DFT results

PBEsol on r2SCAN+rVV10 geometries gives an unsupported 8-cation-layer (011) slab cleaved from ferroelectric o-Hf$_{0.5}$Zr$_{0.5}$O$_2$ (Pca21) (polar axis c, Hf and Zr in alternate planes, with 2 H2O taken up on each face per 37 Å² cell) (remark: not checked against measurements; it may have no barrier to the lower form; sensitive to the arrangement of H; only metastable) a vacuum level at the polarization's positive face minus that at its negative face of -1.96 eV.